Simulation summary

Formula  Symmetry  Theory  Result
BaSr₂AlO  P4/mmm, #123  DFT-HSE06  frequency of the lowest Γ-point optical mode (negative values denote imaginary frequencies) 67.99 cm-1
SrAl₄O₇ (strontium dialuminate)  C2/c, #15  DFT-PBEsol  static ε_r 8.3